First-principles data

TASK on r²SCAN+rVV10 geometries gives HfS2 (P-3m1) with Ta on 11.1% of the Hf sites (1.7×10²¹ cm⁻³) (bulk layered crystal, periodic array of neutral dopants, at the undoped r2SCAN+rVV10 lattice, no spin-orbit coupling) (remark: not checked against measurements; its carriers are neither clearly free nor bound) a calculated centre of gravity of the majority-spin impurity band in the band gap above the top of the valence band of 1.76 eV, a calculated E$_{min}$ − E$_{VBM}$ for the majority-spin impurity band in the gap of 1.45 eV, a calculated top of the majority-spin in-gap impurity band relative to the VBM of 2.05 eV, a proportion of majority-spin in-gap impurity band states occupied by electrons of 33 %, a weight of the majority-spin in-gap impurity states on the Ta site of 54 % and a weight of the majority-spin in-gap impurity band on the neighbors of Ta of 16 %.

TASK on r²SCAN geometries gives AlAs (F-43m) with Ge on 1.56% of the Al sites (3.4×10²⁰ cm⁻³) (periodic array of neutral dopants, at the undoped r2SCAN lattice, no spin-orbit coupling) (remark: not checked against measurements) a calculated centre of gravity of the majority-spin impurity band in the band gap above the top of the valence band of 1.99 eV, a calculated E$_{min}$ − E$_{VBM}$ for the majority-spin impurity band in the gap of 1.74 eV, a calculated top of the majority-spin in-gap impurity band relative to the VBM of 2.06 eV, a proportion of majority-spin in-gap impurity band states occupied by electrons of 98 %, a weight of the majority-spin in-gap impurity states on the Ge site of 31 % and a weight of the majority-spin in-gap impurity band on the neighbors of Ge of 47 %.

LAK on r²SCAN+rVV10 geometries predicts that γ-InSe (R3m) with 6.25 at.% of the In sublattice occupied by Ge (1.1×10^21 cm^-3) (bulk van der Waals crystal, ordered neutral dopants on the site next to 3 Se and 1 In in the layer's upper half along z, lattice fixed at undoped-host r2SCAN+rVV10 values, 3m site, without spin-orbit coupling) (remark: not checked against measurements; another form is close in energy, and other methods may prefer it; its carriers are neither clearly free nor bound) has a calculated centre of gravity of the majority-spin impurity band in the band gap above the top of the valence band of 0.96 eV, a calculated E$_{min}$ − E$_{VBM}$ for the majority-spin impurity band in the gap of 0.27 eV, a calculated top of the majority-spin in-gap impurity band relative to the VBM of 1.27 eV, a proportion of majority-spin in-gap impurity band states occupied by electrons of 79 %, a weight of the majority-spin in-gap impurity states on the Ge site of 25 % and a weight of the majority-spin in-gap impurity band on the neighbors of Ge of 53 %.

LAK on r²SCAN+rVV10 geometries gives Tc-doped 2H-MoSe$_2$ (P63/mmc) with 4.17% of Mo sites substituted (6.7×10²⁰ cm⁻³) (3D bulk layered phase, charge-neutral ordered dopants, undoped r2SCAN+rVV10 cell, mm2 dopant site, no spin-orbit) (remark: not checked against measurements; another form is close in energy, and other methods may prefer it) a calculated centre of gravity of the majority-spin impurity band in the band gap above the top of the valence band of 0.59 eV, a calculated E$_{min}$ − E$_{VBM}$ for the majority-spin impurity band in the gap of 0.45 eV, a calculated top of the majority-spin in-gap impurity band relative to the VBM of 0.66 eV, a proportion of majority-spin in-gap impurity band states occupied by electrons of 100 %, a weight of the majority-spin in-gap impurity states on the Tc site of 28 % and a weight of the majority-spin in-gap impurity band on the neighbors of Tc of 14 %.